At the r²SCAN level, Al4La5 (C2/m, no. 12) (remark: metallic, and in good metals electrons carry most of the heat) shows a Pugh's ratio B/G of 1.84, a longitudinal sound velocity of 3.75 km/s, a shear sound velocity of 2.10 km/s, a Debye-averaged speed of sound of 2.34 km/s, a θ_D of 229 K and a minimum phonon thermal conductivity of 0.48 W/m-K.
At the r²SCAN level, Ru2RhAl3 (Cmmm) shows an average interband dielectric loss factor ε″ over the 800–2500 nm band of 12.